DFT results

According to r2SCAN+rVV10, AlInAgSe₄ (#82) (remark: elastically unstable) has a single-crystal elastic constant C16 of 2.2 GPa.
At the r2SCAN level, GaZn₃Ba₂ (#8) shows a single-crystal elastic constant C23 of 12.0 GPa and a single-crystal elastic constant C33 of 51.9 GPa.
At the r2SCAN level, VTaSb₄ (#8) shows a single-crystal elastic constant C13 of 28.3 GPa.
At the r2SCAN level, Ru₃Mg₂La₅ (#199) shows a single-crystal elastic constant C12 of 45.1 GPa and a single-crystal elastic constant C44 of 6.0 GPa.
According to r2SCAN+rVV10, Sr2Sn2N (P21/m) has a single-crystal elastic constant C15 of -1.2 GPa.
At the r2SCAN level, Cu₄Sr₂GeP₃ (#115) shows a single-crystal elastic constant C44 of 37.9 GPa.
At the r2SCAN level, FeMoV₄ (#123) shows a single-crystal elastic constant C44 of 44.4 GPa and a single-crystal elastic constant C66 of 76.4 GPa.
At the r2SCAN level, V₂CS (#194) shows a single-crystal elastic constant C12 of 61.2 GPa.